Simulation summary

formula  system  functional  remark  harmonic wavenumber [cm-1]  harmonic wavenumber with D in place of H [cm-1]
Q³ α-cristobalite SiO₂(101) surface (4.9 SiOH nm⁻²)  band of the bend of CH bonded to two C and Ir (mixed with the skeletal bend at CH bonded to two C and Ir; rock of CH2 bonded to two C; the 5th highest in wavenumber of 5 such; one mode per cell) at the reacting site after the step O-H* + Ir(MeCp)(chd) → O-Ir(chd)* + MeCpH (chd = 1,3-cyclohexadiene), supercell cross-section 1.6 nm²  r2SCAN+rVV10  such values missed their lab check in r2SCAN+rVV10; the product may have lower forms  851  663